According to HISS+SOC, a (11-20) film of Mg2YAs2 (about 11 Å thick (on the ordered crystal's own axes), with Al for the outermost Mg) has a work function of 3.98 eV.

According to HSE06, a (1 0 1)-oriented surface of tetragonal intermetallic CaNi2Cu4 (I4/mmm) (3.8 Å thick) (remark: doubtful: it includes the strain energy of another functional's geometry) has a surface energy of 1.47 J/m2.

At the rVV10 level, rhombohedral zirconium tantalum selenide Zr2TaSe6 (R-3) shows a lowest optical phonon at the zone centre (negative if imaginary) of 59.25 cm⁻¹.

According to vdW-DF3-opt1, a neutral H interstitial in SrPtAu11 (P-1) (26-atom cell) has a density of states within about 0.4 eV of the Fermi level of 0.267 states/eV per atom.

According to HSEsol, tetragonal scandium bismuth oxide Sc2BiO (P4/nmm) has a density of states within about 0.2 eV of the Fermi level of 0.353 states/eV per atom.

According to r2SCAN, cubic scandium copper oxide ScCu6O8 (Fm-3m) has a density of states within about 0.4 eV of the Fermi level of 0.414 states/eV per atom.

According to PBEsol, monoclinic intermetallic Cr3Rh7 (C2/m) (remark: not the ground state) has a lowest optical phonon at the zone centre (negative if imaginary) of 112.5 cm⁻¹.

At the LDA level, a substitutional selenium impurity at the oxygen site in anti-ThCr2Si2-type La2BiO2 (1 out of 10) shows a substitution energy of 5.87 eV.

At the r2SCAN level, trigonal MgCd5S5Se (P3m1) shows a calculated widest gap near the Fermi level of 1.384 eV and a calculated gap between filled and empty levels of 1.384 eV.

At the HSE06 level, a substitutional silicon impurity at the carbon site in tetragonal titanium carbide Ti2C (I41/amd) (1 out of 8) shows a density of states within about 0.4 eV of the Fermi level of 0.361 states/eV per atom.

At the r2SCAN level, a (1 0 0)-oriented surface of tetragonal LaCo2SiP (I4mm) (5.9 Å thick) shows a work function of 3.83 eV.

At the r2SCAN level, S substituting for O (site 1 of 3) in WPO5 (C2/c) (1 in 20) shows a substitution energy of 3.08 eV.

According to PBEsol, tetragonal intermetallic Ta4Mo (I4/m) has a formation energy of -0.09 eV/atom.

At the TM level, a substitutional hafnium impurity at the copper site in orthorhombic MgCu2SiS4 (Pmn21) (1 out of 8) (remark: doubtful: it includes the strain energy of another functional's geometry) shows a substitution energy of 1.10 eV.

At the PBEsol level, neutral antisite platinum on the palladium sublattice (site 3 of 4) in tetragonal intermetallic Nb2PtPd9 (P4/mmm) (24-atom simulation cell, with respect to the elemental phases) shows a formation energy of -0.33 eV.

According to EV93, a (0001)-oriented surface of rhombohedral magnesium zirconium oxide MgZrO3 (R-3) (9.4 Å thick) has an electron affinity of 1.27 eV.

At the r2SCAN level, rhombohedral ordered Hg0.75Zn0.25S0.25Te0.75 (R3m) shows a lattice constant a of 8.906 Å and a lattice constant c of 10.89 Å.

At the r2SCAN level, a (1 0 1)-oriented surface of tetragonal intermetallic Y4Sc3 (I4/mmm) (10.2 Å thick) shows a work function of 3.18 eV.

At the rVV10 level, triclinic ordered Zr0.5Ti0.5S0.5Se1.5 (P1) shows a density of states within about 0.4 eV of the Fermi level of 0.248 states/eV per atom.

At the PBEsol level, monoclinic In2GaPAs2 (Pm) shows a volume of 25.3 Å³/atom.

At the PET-OMat-S (machine-learned potential) level, a (11-20)-oriented surface of rhombohedral ordered In0.6Al0.4Sb (R3m) (4.5 Å thick) shows a surface energy of 0.34 J/m2.

At the BEEF-vdW level, a (0 1 0)-oriented surface of orthorhombic barium iridium oxide Ba2IrO3 (Immm) (8.0 Å thick) shows a work function of 2.65 eV.

According to PBEsol, a neutral O vacancy (site 3 of 3) in Sc5NO5 (C2/m) (33-atom cell, from the pure elements) has a formation energy of 6.67 eV.

According to HSE12, a (11-20)-oriented surface of hexagonal francium lutetium sulfide FrLuS2 (P63/mmc) (6.0 Å thick) has a calculated smallest direct gap of 2.920 eV.

According to HISS, a (0 1 0)-oriented surface of orthorhombic intermetallic Zr2Co2Al (Immm) (10.4 Å thick) (remark: doubtful: it includes the strain energy of another functional's geometry) has a surface energy of 2.22 J/m2.

At the LDA level, a (11-20)-oriented surface of rhombohedral ordered In0.5Al0.5As0.5Sb0.5 (R3m) (8.6 Å thick) shows an electron affinity of 4.08 eV.

At the r2SCAN level, rhombohedral intermetallic CsNaTlBi (R3m) shows a lattice constant a of 5.313 Å and a lattice constant c of 20.69 Å.

According to PBEsol, neutral antisite molybdenum on the rhenium sublattice (site 2 of 2) in a sheet of molybdenum rhenium sulfide MoReS4 (supercell of 36 atoms) (remark: doubtful: a missing or small moment may come from starting with too little spin, or none) has a work function of 4.48 eV.

According to HSE06, Bi substituting for S (site 2 of 2) in Cd2SSe (Pmm2) (1 in 6) (remark: doubtful: it includes the strain energy of another functional's geometry) has a substitution energy of 2.95 eV.

According to PBEsol, the (001) surface of Fe5C2 (C2/c) (9.7 Å film) has a density of states within about 0.2 eV of the Fermi level of 0.925 states/eV per atom, a spin polarisation near the Fermi level of -26.89 % and a largest spin moment on one atom of 2.503 μB.

According to PBEsol, a substitutional arsenic impurity at the tellurium site in monoclinic ordered CuAlS1.5Te0.5 (C2) (1 out of 4) (remark: doubtful) has a net spin moment of the cell of 0.332 μB and a largest spin moment on one atom of 0.057 μB.

At the PBEsol level, neutral antisite nickel on the platinum sublattice in orthorhombic intermetallic Fe3PtNi4 (Pmmm) (32-atom simulation cell, with respect to the elemental phases) shows a formation energy of 0.00 eV.